Simulation summary

When Zr2FeH3 (space group P63/mmc, #194) is calculated with r²SCAN, the largest atomic moment is 2.38 μB, the magnetisation is 0.22 T, the size of the spin polarisation at Fermi level is 15 % and the lead of parallel spins over the best other order is 35.3 meV per magnetic atom.
When AgGdS2 (space group R-3m, #166) is calculated with GGA-PBE, the magnetic moment is 0.00 μB per atom.
When CsHgBrCl2 (space group P4/mmm) is calculated with r2SCAN+rVV10, the density is 5.18 g/cm³, the energy above competing phases is 16 meV/atom, the cohesive energy is 2.51 eV/atom and the states at Fermi level is 0.07 per eV per atom.
We ran r²SCAN on V4GeBC2 (space group P-6m2) and found that its bulk modulus is 236 GPa.
We ran r²SCAN on MnFe2IrO8 (space group P2, #3) and found that its magnetic moment is 0.01 μB per atom.
We ran r²SCAN on Mn2NiGe2 (space group Pnma, #62) and found that its formation energy is -0.22 eV per atom.
We ran r2SCAN+rVV10 on BaIn2As2 (space group P63/mmc, #194) and found that its formation energy is -0.80 eV per atom.
When Na2UTiO6 (space group R3, #146) is calculated with the RPA on the volume (on PBEsol's orbitals), the volume by the RPA is 13.39 Å³ per atom.
We ran r2SCAN+rVV10 on Cs3Ru2I9 (space group R3m, #160) and found that its volume is 39.1 Å³ per atom.
When LiTcO4 (space group P63mc) is calculated with GGA-PBE, the volume is 25.5 Å³ per atom.
When CN2S2Cl2 (space group P-1, #2) is calculated with r2SCAN+D4, the density is 2.08 g/cm³ and the energy above competing phases is 238 meV/atom.
When RbTl2ScF6 (space group Fm-3m) is calculated with r2SCAN+rVV10, the magnetic moment is 0.00 μB per atom.
When Co2TcO4 (space group Imm2, #44) is calculated with r2SCAN+U, the magnetic moment is 0.00 μB per atom.
We ran PET-OMat, Reuss's bound at 300 K, on a structure that the potential relaxed and DFT didn't on Zn2Mn3O5 (space group Cm, #8) and found that its Reuss bulk modulus at 300 K by a learned potential is 108.4 GPa.
When Li3Si (space group P2/m, #10) is calculated with GGA-PBE, the formation energy is -0.26 eV per atom.
When Y2MnFeO6 (space group P21/c, #14) (element: Mn) is calculated with PBEsol+U+V (U and V by linear response), the band gap by PBEsol+U+V is 1.71 eV.
We ran r²SCAN on LiScPtZn (space group F-43m, #216) and found that its magnetic moment is 0.00 μB per atom.
When 2H-tungsten ditelluride is calculated with HSE, the calculated least direct gap is 1.35 eV.
We ran r²SCAN on Sc2Rh6B (space group Fm-3m, #225) and found that its shear modulus is 99 GPa and its Young's modulus is 258 GPa.
We ran r²SCAN on CsBaTa2S6 (space group Cm, #8) and found that its formation energy is -1.57 eV per atom.
We ran r²SCAN on LuScPt2In (space group P4/mbm) (no spin) and found that its formation energy is -1.16 eV per atom.
When Na2CoF6 (space group P42/mnm, #136) is calculated with PBE+U, the largest atomic moment is 0.88 μB, the magnetisation is 0.00 T and the lead of parallel spins over the best other order is -1 meV per magnetic atom.
We ran GGA-PBEsol on Rh3TiTe6 (space group P-31c, #163) and found that its calculated band gap is 0.00 eV.
When LiNbO3-type FeScO3 (space group R3c, #161) is calculated with r2SCAN+U+rVV10, the volume is 10.8 Å³ per atom.